Simulation summary

zinc blende gallium monoarsenide (No. 216), (110)-oriented surface, 12.2 Å film | GLLB-SC | computed band gap: 1.56 eV; vs experimental value: bulk GaAs (zincblende, F-43m): band gap = 1.43 eV
InAs, (001) film, about 14 Å thick, with N for the outermost As | LDA | computed band gap: 0.00 eV
Sn3Si5Ge4 (P31m) | PBEsol | density: 4.467 g/cm³ | mean distance to the nearest neighbour: 2.466 Å | lattice constant a: 7.073 Å | lattice constant c: 6.754 Å | mean distance from Ge to its 4 nearest neighbours: 2.486 Å | mean distance from Si to its 4 nearest neighbours: 2.505 Å
Ba2RbPCl2 (No. 187), (11-20)-oriented surface, 6.7 Å film | PBEsol | electron affinity: 2.04 eV